Relaxed structures from a DFT study of a Ga vacancy near the interface of Al2O3 on Ga-terminated GaAs(001)

They can include metastable forms and reference structures, such as a clean host or a free molecule. Learned potentials proposed many of the starting structures, and made any amorphous part.

A periodic cell (Al56As48Ga55H2O95, charge +4, net moment 1 μB), relaxed in r2SCAN:
256
Lattice="11.3358 0 0 0 11.3358 0 -0.0466 0.1965 31.2178" pbc="T T T"
Ga 8.66 8.7 0.146
Ga 8.162 2.734 0.236
Ga 2.585 8.815 0.211
O 1.71 4.062 0.31
Ga 5.795 5.51 0.301
Ga 0.132 11.236 0.293
Ga 5.278 0.464 0.481
Ga 2.874 2.882 0.989
As 9.824 4.284 1.379
As 1.269 7.148 1.478
As 7.069 7.265 1.495
As 4.112 10.041 1.711
As 9.897 10.051 1.744
As 1.321 1.31 1.93
As 6.974 1.459 1.882
As 4.374 4.454 1.954
Ga 8.469 5.739 2.888
Ga 11.224 2.975 2.969
Ga 2.69 5.84 3.021
Ga 11.293 8.521 3.031
Ga 5.62 8.594 2.99
Ga 8.457 0.04 3.182
Ga 5.704 2.958 3.307
Ga 2.801 11.335 3.283
As 1.32 4.354 4.439
As 9.842 7.124 4.433
As 9.852 1.559 4.5
As 4.167 7.223 4.454
As 6.996 9.961 4.521
As 4.199 1.512 4.603
As 7.13 4.44 4.55
As 1.313 9.922 4.569
Ga 11.258 0.097 5.891
Ga 8.468 2.949 5.942
Ga 2.728 2.951 5.908
Ga 11.261 5.748 5.879
Ga 5.588 5.803 5.871
Ga 8.444 8.531 5.882
Ga 2.791 8.575 5.947
Ga 5.626 0.071 5.957
As 1.331 1.507 7.321
As 7.028 1.532 7.329
As 4.177 4.374 7.287
As 9.863 4.36 7.35
As 1.336 7.162 7.314
As 6.997 7.18 7.33
As 9.841 9.995 7.285
As 4.176 10.019 7.353
Ga 8.451 0.083 8.7
Ga 11.252 2.904 8.74
Ga 5.586 2.955 8.712
Ga 2.772 5.767 8.721
Ga 8.408 5.751 8.742
Ga 11.269 8.598 8.719
Ga 2.754 0.102 8.751
Ga 5.601 8.604 8.751
As 4.184 1.54 10.129
As 9.828 1.486 10.149
As 1.339 4.343 10.1
As 4.157 7.204 10.145
As 9.824 7.189 10.122
As 7.031 10.04 10.121
As 6.991 4.34 10.171
As 1.342 10.004 10.158
Ga 5.645 0.146 11.525
Ga 2.743 2.944 11.537
Ga 11.252 5.747 11.497
Ga 8.389 2.872 11.578
Ga 5.571 5.8 11.563
Ga 2.763 8.607 11.612
Ga 8.425 8.61 11.55
Ga 11.249 11.407 11.574
As 1.355 1.498 12.942
As 9.865 4.297 12.891
As 4.115 4.389 12.94
As 1.29 7.137 12.944
As 4.263 10.078 12.92
As 6.979 7.241 12.963
As 9.841 9.987 12.999
As 6.988 1.49 13.068
Ga 8.412 5.718 14.235
Ga 2.855 0.127 14.361
Ga 11.277 2.926 14.374
Ga 5.467 2.976 14.386
Ga 2.701 5.794 14.447
Ga 11.263 8.541 14.431
Ga 5.594 8.698 14.467
Ga 8.434 11.333 14.486
As 6.875 4.512 15.622
As 1.602 9.841 15.646
As 9.829 6.989 15.735
As 3.953 7.443 15.749
As 9.905 1.465 15.783
As 1.349 4.248 15.843
As 4.053 1.656 15.9
As 7.082 9.955 16.042
Ga 8.187 2.905 16.894
Ga 0.316 0.117 17.008
Ga 5.441 6.026 17.121
Ga 5.777 0.401 17.221
Ga 8.203 7.911 17.383
Ga 2.34 2.791 17.648
O 0.855 7.766 17.812
O 6.957 1.77 17.853
H 4.745 4.933 17.953
Ga 10.881 6.564 17.969
O 6.599 7.215 18.003
O 1.327 1.292 18.156
O 8.695 3.664 18.45
O 11.257 10.482 18.494
O 4.741 11.192 18.668
O 9.393 7.519 18.817
O 11.207 5.06 18.935
O 4.378 8.261 18.852
O 2.856 3.888 19.016
Al 0.822 8.997 18.992
Al 7.529 2.387 19.512
O 2.171 10.075 19.461
Al 1.057 0.181 19.649
Al 10.003 3.839 19.706
Al 5.885 7.617 19.719
Al 3.903 9.779 19.713
Al 5.217 0.731 20.118
O 6.384 3.751 20.055
Al 1.359 4.754 20.134
Al 4.406 4.012 20.166
O 6.931 0.718 20.28
O 9.123 2.277 20.312
O 0.335 3.149 20.322
O 4.956 5.969 20.301
O 1.847 6.59 20.285
O 7.357 6.882 20.482
O 6.158 9.299 20.519
Al 8.937 7.618 20.566
O 0.082 8.587 20.583
O 4.383 2.197 20.701
Al 7.218 5.161 20.84
O 10.926 11.326 20.82
O 9.038 4.878 20.886
O 1.863 1.018 21.031
Al 3.448 6.612 21.031
O 3.884 8.383 21.035
O 8.819 9.342 20.987
Al 7.405 10.472 21.215
O 4.251 10.974 21.155
O 3.043 4.635 21.287
Al 9.745 1.14 21.404
Al 0.553 7.044 21.46
Al 10.464 9.779 21.54
Al 0.894 2.31 21.738
O 0.322 5.236 21.689
Al 3.404 1.18 21.836
O 9.947 7.113 22.026
O 8.579 0.212 22.232
Al 5.066 9.286 22.2
Al 9.991 5.23 22.429
O 6.75 5.174 22.548
O 10.761 1.896 22.65
O 2.161 2.78 22.888
O 3.528 6.572 22.894
O 6.493 10.329 22.852
O 6.032 7.864 23.023
Al 2.936 4.508 23.068
O 1.051 7.651 23.053
O 6.68 2.093 23.26
Al 5.379 6.179 23.326
O 10.763 9.679 23.297
O 4.008 0.828 23.448
O 9.02 3.851 23.353
Al 7.233 3.775 23.532
O 3.709 9.396 23.505
O 4.595 4.386 23.614
Al 7.663 0.33 23.769
Al 2.638 7.925 23.821
Al 10.654 7.617 23.852
O 10.629 5.819 24.047
Al 9.844 2.465 24.06
Al 7.136 8.847 24.094
O 1.503 0.677 24.286
Al 5.343 1.608 24.28
Al 3.088 10.877 24.435
Al 0.389 10.651 24.458
O 2.005 4.471 24.608
O 8.246 10.177 24.586
Al 1.543 2.571 24.66
O 8.786 7.799 24.682
O 8.759 1.383 24.858
O 11.165 3.081 25.012
O 1.783 9.655 24.988
O 5.276 6.276 25.082
O 6.424 0.495 25.229
O 6.783 4.184 25.17
Al 4.972 4.446 25.401
Al 10.893 4.811 25.428
O 4.648 2.638 25.502
O 2.346 7.186 25.502
Al 9.482 9.376 25.519
O 11.025 8.17 25.591
O 6.101 8.94 25.619
O 10.626 10.767 25.826
O 3.987 11.366 25.931
Al 2.253 5.474 26.059
Al 1.341 8.463 26.245
Al 5.843 7.32 26.345
Al 7.79 1.156 26.434
O 2.036 2.294 26.407
O 9.396 5.118 26.356
Al 5.65 10.508 26.369
Al 8.963 7.079 26.512
Al 3.707 1.702 26.604
Al 7.592 4.562 26.7
O 3.757 4.853 26.692
O 0.631 5.248 26.787
O 7.335 6.487 26.809
O 7.944 2.787 27.061
O 8.871 8.897 27.108
O 4.611 7.21 27.604
Al 10.55 11.086 27.552
O 6.67 11.493 27.635
O 9.076 0.669 27.82
Al 0.876 2.293 27.8
O 6.084 4.515 27.842
O 2.1 9.017 27.769
O 4.845 9.823 27.857
O 0.711 0.548 28.043
O 10.698 3.158 28.02
O 9.944 6.905 28.02
Al 10.427 5.167 28.113
O 4.362 1.667 28.22
Al 4.547 5.514 28.287
Al 9.036 2.662 28.446
Al 3.761 8.53 28.396
O 11.015 9.697 28.52
O 8.687 4.503 28.827
Al 9.667 8.542 28.753
Al 4.871 11.31 28.761
Al 1.437 10.354 28.908
O 1.863 2.816 29.169
Al 7.714 11.449 29.21
Al 7.008 4.882 29.305
O 3.154 5.287 29.263
O 3.051 11.272 29.319
Al 3.158 1.702 29.535
O 0.151 5.354 29.598
O 5.773 6.096 29.737
O 8.433 9.835 29.724
Al 1.747 4.548 29.832
O 8.307 1.837 29.896
O 3.536 8.436 30.084
O 6.027 11.446 30.103
H 10.77 0.97 30.412
O 9.798 7.726 30.49
O 1.182 10.133 30.71
O 6.901 4.224 30.945
O 3.938 1.957 31.085
Ga 10.865 6.27 31.108

A periodic cell (Al56As48Ga55H2O95, net moment 1 μB), relaxed in r2SCAN:
256
Lattice="11.3358 0 0 0 11.3358 0 -0.0466 0.1965 31.2178" pbc="T T T"
Ga 8.664 8.696 0.171
Ga 2.575 8.814 0.229
Ga 8.154 2.751 0.268
O 1.723 4.102 0.273
Ga 5.78 5.524 0.318
Ga 0.131 11.252 0.302
Ga 5.268 0.477 0.498
Ga 2.864 2.913 0.983
As 9.814 4.296 1.374
As 1.257 7.154 1.465
As 7.061 7.273 1.485
As 4.101 10.058 1.693
As 9.898 10.065 1.735
As 1.336 1.336 1.9
As 6.965 1.465 1.88
As 4.366 4.456 1.951
Ga 8.462 5.747 2.897
Ga 11.224 2.975 2.966
Ga 2.69 5.856 3.022
Ga 11.302 8.54 3.035
Ga 5.612 8.62 2.987
Ga 8.456 0.053 3.185
Ga 5.706 2.981 3.315
Ga 2.789 11.353 3.275
As 1.328 4.359 4.426
As 9.855 7.131 4.42
As 4.162 7.247 4.438
As 9.856 1.575 4.484
As 7.143 4.445 4.549
As 7.003 9.97 4.512
As 4.208 1.518 4.585
As 1.332 9.929 4.559
Ga 11.274 0.109 5.873
Ga 2.747 2.962 5.899
Ga 8.489 2.966 5.949
Ga 5.595 5.827 5.85
Ga 11.271 5.759 5.878
Ga 8.453 8.545 5.874
Ga 5.635 0.095 5.956
Ga 2.794 8.595 5.959
As 1.353 1.513 7.304
As 7.055 1.541 7.332
As 4.199 4.392 7.266
As 1.355 7.168 7.321
As 7.013 7.185 7.312
As 9.868 10.006 7.266
As 9.891 4.365 7.357
As 4.2 10.032 7.357
Ga 8.49 0.093 8.697
Ga 11.291 2.914 8.74
Ga 5.619 2.994 8.703
Ga 2.789 5.769 8.72
Ga 8.419 5.764 8.736
Ga 5.628 8.614 8.745
Ga 11.281 8.615 8.723
Ga 2.784 0.132 8.752
As 9.873 1.496 10.149
As 4.209 1.599 10.115
As 1.381 4.335 10.107
As 4.199 7.19 10.132
As 9.832 7.198 10.117
As 7.085 10.03 10.105
As 7.024 4.362 10.186
As 1.365 10.032 10.153
Ga 5.718 0.205 11.444
Ga 11.246 5.729 11.47
Ga 11.299 0.113 11.595
Ga 8.451 2.896 11.583
Ga 2.794 2.989 11.582
Ga 5.597 5.812 11.598
Ga 2.794 8.604 11.563
Ga 8.437 8.598 11.582
As 4.322 10.125 12.774
As 9.898 4.32 12.934
As 1.304 7.114 12.871
As 7.037 1.513 13.028
As 1.387 1.564 12.986
As 4.164 4.424 13.019
As 7.002 7.229 13.027
As 9.88 9.995 12.985
Ga 2.929 0.124 14.241
Ga 8.388 5.637 14.34
Ga 5.606 3.013 14.424
Ga 11.275 8.497 14.356
Ga 5.635 8.825 14.381
Ga 8.486 11.376 14.446
Ga 0.015 3.012 14.458
Ga 2.663 5.804 14.452
As 3.635 7.884 15.504
As 1.754 9.737 15.499
As 9.868 6.995 15.738
As 10.021 1.425 15.787
As 4.18 1.536 15.809
As 6.873 4.498 15.81
As 1.386 4.358 16.018
As 7.152 9.995 15.986
Ga 8.229 2.831 16.859
Ga 0.452 11.393 16.955
Ga 5.809 0.342 17.24
Ga 4.736 7.042 17.45
Ga 8.349 7.976 17.366
Ga 2.636 2.613 17.507
Ga 0.128 6.095 17.471
H 4.473 5.558 17.722
O 1.009 7.622 17.814
O 7.022 1.682 17.869
O 6.62 7.509 17.87
O 1.464 1.195 18.134
O 8.75 3.569 18.438
O -0.025 10.408 18.421
O 4.742 11.133 18.699
O 3.447 3.593 18.755
O 9.356 7.811 18.861
O 4.475 8.191 18.883
Al 0.749 8.871 18.946
O 11.238 5.074 19.001
Al 7.553 2.367 19.502
O 2.151 9.93 19.475
Al 6.142 7.958 19.553
Al 1.098 11.422 19.604
Al 9.957 3.877 19.723
Al 3.866 9.632 19.791
O 6.407 3.672 20.057
Al 5.222 0.644 20.157
Al 4.435 3.848 20.196
O 6.942 0.714 20.32
Al 1.216 4.789 20.316
O 9.098 2.328 20.41
O 0.301 3.156 20.394
O 1.875 6.573 20.379
O 7.286 6.94 20.439
Al 8.917 7.641 20.543
O 6.182 9.433 20.506
O 4.954 5.663 20.581
O 0.068 8.579 20.601
Al 7.017 5.211 20.794
O 10.897 11.307 20.763
O 4.441 2.093 20.859
O 8.955 4.963 20.854
O 1.862 0.943 21.026
Al 3.526 6.661 21.01
O 8.786 9.348 21.105
O 2.831 4.386 21.189
O 3.872 8.392 21.207
O 4.225 10.896 21.208
Al 7.423 10.522 21.268
Al 9.755 1.137 21.406
Al 0.537 7.078 21.489
Al 10.455 9.777 21.545
Al 0.917 2.248 21.735
O 0.221 5.294 21.745
Al 3.39 1.09 21.88
O 9.893 7.157 22.065
O 8.587 0.245 22.281
Al 5.003 9.304 22.281
Al 9.871 5.275 22.42
O 6.796 5.195 22.572
O 10.79 1.829 22.676
O 2.158 2.685 22.928
O 3.474 6.458 22.874
O 6.475 10.334 22.889
Al 2.919 4.44 22.994
O 6.008 7.866 23.029
O 1.022 7.652 23.093
O 6.665 2.062 23.282
O 9.004 3.816 23.331
Al 5.365 6.146 23.251
O 10.76 9.698 23.306
O 3.985 0.743 23.501
Al 7.217 3.752 23.509
O 4.595 4.317 23.534
O 3.69 9.349 23.645
Al 7.65 0.343 23.798
Al 2.642 7.842 23.806
Al 10.608 7.619 23.858
Al 9.84 2.441 24.042
O 10.543 5.824 24.063
Al 7.12 8.852 24.091
O 1.479 0.666 24.349
Al 5.315 1.575 24.281
Al 0.353 10.653 24.495
Al 3.049 10.84 24.524
O 2.011 4.444 24.571
O 8.224 10.183 24.612
Al 1.525 2.555 24.671
O 8.743 7.806 24.696
O 8.747 1.391 24.883
O 11.143 3.079 25.01
O 5.232 6.249 25.016
O 1.724 9.68 25.078
O 6.751 4.156 25.155
O 6.402 0.49 25.254
Al 4.935 4.421 25.33
Al 10.836 4.801 25.423
O 4.607 2.619 25.481
O 2.315 7.161 25.499
Al 9.447 9.369 25.548
O 10.983 8.16 25.604
O 6.078 8.93 25.618
O 10.573 10.766 25.847
Al 2.228 5.439 26.036
O 3.968 11.358 25.994
Al 5.796 7.293 26.289
Al 1.309 8.435 26.258
O 2.017 2.302 26.426
O 9.351 5.096 26.365
Al 5.639 10.493 26.395
Al 7.774 1.143 26.452
Al 8.916 7.07 26.515
Al 3.689 1.707 26.623
O 3.753 4.834 26.644
Al 7.546 4.54 26.693
O 0.6 5.232 26.757
O 7.285 6.466 26.77
O 7.908 2.775 27.075
O 8.824 8.88 27.126
O 4.589 7.199 27.568
Al 10.527 11.08 27.572
O 6.664 11.475 27.646
O 9.06 0.671 27.833
Al 0.852 2.284 27.812
O 6.058 4.497 27.841
O 2.081 8.983 27.783
O 4.838 9.803 27.881
O 0.693 0.536 28.041
O 10.668 3.146 28.023
O 9.9 6.891 28.013
Al 10.38 5.155 28.123
O 4.355 1.673 28.232
Al 4.521 5.505 28.256
Al 3.747 8.504 28.403
Al 9.005 2.654 28.461
O 10.994 9.676 28.509
O 8.652 4.495 28.828
Al 9.637 8.53 28.772
Al 4.843 11.3 28.777
Al 1.422 10.335 28.915
O 3.067 5.33 29.143
O 1.848 2.816 29.164
Al 7.69 11.446 29.239
Al 6.967 4.861 29.314
O 3.027 11.276 29.301
Al 3.142 1.705 29.547
O 0.114 5.351 29.584
O 5.71 6.061 29.729
O 8.419 9.834 29.731
Al 1.717 4.564 29.809
O 8.278 1.837 29.905
O 3.523 8.436 30.086
O 6.008 11.442 30.106
H 10.77 0.956 30.391
O 9.782 7.719 30.482
O 1.169 10.13 30.701
O 6.88 4.224 30.949
O 3.944 1.974 31.068
Ga 10.861 6.257 31.135

A periodic cell (Al56As48Ga55H2O95, net moment 1 μB), relaxed in r2SCAN:
256
Lattice="11.3358 0 0 0 11.3358 0 -0.0466 0.1965 31.2178" pbc="T T T"
Ga 8.664 8.698 0.157
Ga 2.575 8.821 0.222
Ga 8.16 2.744 0.259
O 1.713 4.082 0.272
Ga 5.791 5.515 0.321
Ga 0.132 11.253 0.305
Ga 5.268 0.472 0.486
Ga 2.863 2.902 0.978
As 9.817 4.293 1.377
As 1.261 7.154 1.468
As 7.067 7.27 1.489
As 4.104 10.053 1.698
As 9.895 10.06 1.735
As 1.339 1.329 1.909
As 6.964 1.46 1.876
As 4.367 4.446 1.948
Ga 8.464 5.74 2.903
Ga 11.225 2.969 2.973
Ga 2.693 5.846 3.025
Ga 11.298 8.535 3.038
Ga 5.613 8.608 2.994
Ga 8.452 0.045 3.188
Ga 5.702 2.971 3.317
Ga 2.788 11.345 3.285
As 1.329 4.351 4.439
As 9.853 7.125 4.433
As 9.853 1.565 4.496
As 4.166 7.23 4.454
As 7.002 9.96 4.524
As 4.205 1.51 4.599
As 7.139 4.435 4.557
As 1.325 9.923 4.572
Ga 11.265 0.099 5.896
Ga 2.741 2.95 5.92
Ga 5.597 5.806 5.878
Ga 11.27 5.751 5.89
Ga 8.449 8.534 5.894
Ga 5.627 0.081 5.968
Ga 8.48 2.954 5.958
Ga 2.789 8.58 5.962
As 1.344 1.503 7.335
As 7.045 1.528 7.346
As 4.195 4.37 7.304
As 1.354 7.158 7.336
As 7.013 7.171 7.346
As 9.859 9.995 7.299
As 9.884 4.355 7.367
As 4.19 10.014 7.368
Ga 8.466 0.082 8.724
Ga 5.602 2.947 8.742
Ga 2.788 5.765 8.744
Ga 11.287 8.604 8.747
Ga 2.771 0.1 8.775
Ga 11.273 2.911 8.764
Ga 8.429 5.747 8.768
Ga 5.611 8.599 8.768
As 1.371 4.337 10.127
As 7.046 10.028 10.137
As 4.2 1.53 10.167
As 9.853 1.484 10.173
As 7.011 4.337 10.202
As 4.179 7.195 10.176
As 9.853 7.185 10.151
As 1.364 10.01 10.201
Ga 11.298 5.755 11.533
Ga 5.656 0.112 11.56
Ga 11.281 0.098 11.622
Ga 2.759 2.942 11.574
Ga 8.413 2.865 11.61
Ga 5.589 5.791 11.606
Ga 8.439 8.607 11.57
Ga 2.789 8.599 11.654
As 9.901 4.301 12.906
As 1.361 1.547 13.013
As 4.128 4.388 12.983
As 1.33 7.136 13.005
As 6.997 7.244 12.996
As 9.847 9.998 13.003
As 4.28 10.055 12.988
As 7.005 1.467 13.08
Ga 8.473 5.74 14.238
Ga 2.876 0.149 14.392
Ga 5.484 2.945 14.393
Ga 11.262 8.564 14.437
Ga 11.295 2.989 14.456
Ga 2.72 5.759 14.517
Ga 5.645 8.695 14.547
Ga 8.44 11.317 14.514
As 6.967 4.438 15.572
As 1.543 9.919 15.643
As 9.914 1.467 15.8
As 9.839 7.029 15.751
As 4.127 7.286 15.836
As 4.099 1.635 15.937
As 1.295 4.367 15.982
As 7.144 9.926 16.091
Ga 8.213 2.865 16.895
Ga 0.283 0.125 17.011
Ga 5.612 5.855 17.109
Ga 5.803 0.35 17.198
Ga 0.091 6.121 17.486
Ga 8.335 7.862 17.474
Ga 2.384 2.745 17.603
O 0.948 7.664 17.759
O 6.971 1.746 17.857
H 4.926 4.759 17.963
O 6.768 7.018 17.99
O 1.336 1.257 18.17
O 8.702 3.651 18.449
O 11.246 10.432 18.477
O 4.565 8.297 18.61
O 4.726 11.161 18.615
O 11.257 5.01 18.939
O 9.43 7.774 18.898
Al 0.751 8.895 18.93
O 2.86 3.847 18.999
O 2.162 9.969 19.398
Al 7.529 2.369 19.509
Al 5.9 7.625 19.578
Al 3.904 9.586 19.595
Al 1.086 11.427 19.624
Al 10.011 3.833 19.698
Al 5.22 0.65 20.056
O 6.395 3.719 20.077
Al 4.403 3.981 20.131
Al 1.383 4.701 20.149
O 6.931 0.69 20.27
O 9.128 2.261 20.306
O 4.955 5.915 20.275
O 1.866 6.548 20.28
O 0.332 3.114 20.364
O 7.336 6.889 20.489
O 6.19 9.281 20.516
Al 8.904 7.661 20.559
O 0.125 8.583 20.599
O 4.391 2.131 20.653
Al 7.199 5.169 20.817
O 10.927 11.304 20.812
O 9.028 4.861 20.882
O 1.869 0.941 21.044
Al 3.48 6.635 20.988
O 3.867 8.373 21.065
O 8.819 9.352 21.113
O 4.27 10.907 21.124
Al 7.397 10.465 21.223
O 3.039 4.572 21.275
Al 9.744 1.118 21.393
Al 0.562 7.025 21.428
Al 10.495 9.754 21.54
Al 0.902 2.24 21.746
O 0.318 5.231 21.687
Al 3.448 1.076 21.768
O 9.943 7.113 22.024
Al 5.027 9.277 22.14
O 8.548 0.254 22.241
Al 9.985 5.235 22.402
O 6.744 5.173 22.543
O 10.757 1.846 22.665
O 2.107 2.794 22.906
O 3.522 6.525 22.878
O 6.469 10.328 22.86
Al 2.924 4.497 23.049
O 1.049 7.635 23.043
O 6.007 7.864 23.025
O 6.661 2.097 23.263
O 9.012 3.841 23.347
Al 5.371 6.175 23.299
O 10.768 9.679 23.307
O 3.986 0.82 23.426
Al 7.225 3.775 23.52
O 3.694 9.392 23.532
O 4.586 4.359 23.607
Al 7.638 0.341 23.763
Al 10.651 7.612 23.826
Al 2.652 7.895 23.775
Al 9.832 2.453 24.045
O 10.611 5.815 24.04
Al 7.097 8.877 24.06
O 1.488 0.688 24.294
Al 5.313 1.611 24.261
Al 3.069 10.871 24.43
Al 0.374 10.666 24.463
Al 1.523 2.582 24.649
O 1.996 4.481 24.608
O 8.224 10.187 24.584
O 8.775 7.804 24.676
O 8.739 1.39 24.864
O 11.143 3.079 25.014
O 1.758 9.687 25.015
O 5.267 6.27 25.062
O 6.398 0.504 25.224
O 6.778 4.183 25.166
Al 4.963 4.443 25.381
Al 10.88 4.81 25.416
O 4.633 2.634 25.498
O 2.344 7.191 25.484
Al 9.467 9.375 25.497
O 11.015 8.162 25.581
O 6.085 8.948 25.611
O 10.599 10.771 25.82
O 3.969 11.373 25.924
Al 2.244 5.48 26.052
Al 1.333 8.464 26.224
O 9.384 5.116 26.348
Al 5.833 7.322 26.317
Al 7.771 1.155 26.428
O 2.019 2.3 26.402
Al 5.632 10.515 26.36
Al 8.953 7.089 26.491
Al 3.687 1.704 26.597
Al 7.582 4.564 26.7
O 3.755 4.858 26.672
O 0.617 5.253 26.776
O 7.324 6.493 26.793
O 7.92 2.785 27.062
O 8.863 8.906 27.097
Al 10.528 11.079 27.547
O 4.61 7.222 27.587
O 6.661 11.49 27.625
O 9.062 0.672 27.816
Al 0.857 2.292 27.792
O 6.067 4.522 27.832
O 2.082 9.01 27.76
O 4.823 9.831 27.848
O 0.69 0.547 28.03
O 10.677 3.157 28.014
O 9.923 6.909 28.004
Al 10.404 5.174 28.105
O 4.349 1.672 28.21
Al 4.529 5.527 28.271
Al 9.015 2.661 28.446
Al 3.744 8.531 28.387
O 10.999 9.695 28.514
O 8.656 4.51 28.801
Al 9.648 8.542 28.754
Al 4.849 11.313 28.761
Al 1.42 10.35 28.908
O 1.855 2.827 29.144
O 3.087 5.341 29.18
Al 7.698 11.452 29.213
Al 6.978 4.875 29.306
O 3.028 11.284 29.295
Al 3.144 1.711 29.53
O 0.12 5.358 29.586
O 5.725 6.072 29.738
O 8.418 9.835 29.717
Al 1.724 4.566 29.81
O 8.288 1.843 29.892
O 3.518 8.459 30.07
O 6.013 11.448 30.091
H 10.77 0.966 30.402
O 9.786 7.724 30.475
O 1.172 10.139 30.701
O 6.894 4.226 30.94
O 3.944 1.971 31.058
Ga 10.861 6.263 31.13
